As2P5Cl3 in #8 / LDA (remark: doubtful: it includes the strain energy of another functional's geometry) / formation energy -0.16 eV per atom
ilmenite-type ZnSnO3 in #148 / LDA (remark: doubtful: it includes the strain energy of another functional's geometry) / formation energy -1.81 eV per atom
PbSrSn2O6 in P4/mmm / SevenNet-0 (machine-learned potential) / formation energy -1.81 eV per atom
HfTaNbVO8 in #35 / BLYP (remark: doubtful: it includes the strain energy of another functional's geometry) / formation energy -3.04 eV per atom
InB3N4 in Imm2 / rVV10 / formation energy -0.11 eV per atom
ordered Nb0.5Ta0.5VSi2 in #47 / MACE-MPA-0 (machine-learned potential) / formation energy -0.24 eV per atom
MnFe2Co in #47 / PBEsol (remark: doubtful: it includes the strain energy of another functional's geometry) / formation energy 0.06 eV per atom
Zr2TiSnTe8 in #10 / MACE-MPA-0 (machine-learned potential) / formation energy -0.65 eV per atom
ordered HgS0.5Se0.25Te0.25 in #156, ordering with P3m1 symmetry, 10% of pairs unlike / PBEsol (remark: doubtful) / formation energy -0.14 eV per atom
Na6AsBi in #187 / PBE / formation energy -0.39 eV per atom
Sn3GeSi in R3m / vdW-DF-cx / formation energy 0.08 eV per atom
ordered Si0.25Ge0.75O2 in #156 / PBE / formation energy -1.72 eV per atom
ZrHf2Nb2N5 in #44 / MACE-MPA-0 (machine-learned potential) / formation energy -1.49 eV per atom
CoCu in #187 / PET-OMat-S (machine-learned potential) / formation energy 0.15 eV per atom
Li2TaPO6 in R-3 / PBE / formation energy -2.29 eV per atom
TaHfC in #156 / r2SCAN / formation energy -0.73 eV per atom
SbGa4P3As2 in R3m / r2SCAN (remark: doubtful: it includes the strain energy of another functional's geometry) / formation energy -0.25 eV per atom
La2PbSnO6 in R-3 / SevenNet-0 (machine-learned potential) / formation energy -2.41 eV per atom
alpha′-NaV2O5, Pmn2₁ symmetry before optimization / PBEsol / formation energy -2.41 eV per atom
NbZrO4 in #125 / MACE-MPA-0 (machine-learned potential) / formation energy -2.98 eV per atom
WZrS4, sheet / r2SCAN (remark: doubtful: it includes the strain energy of another functional's geometry) / formation energy -1.10 eV per atom
Na2La2Sn3O10 in #139 / r2SCAN+D3(BJ) / formation energy -2.39 eV per atom
CoIr3Si4 in #6 / MACE-MPA-0 (machine-learned potential) / formation energy -0.66 eV per atom
TaW4 in #166 / PBE / formation energy -0.08 eV per atom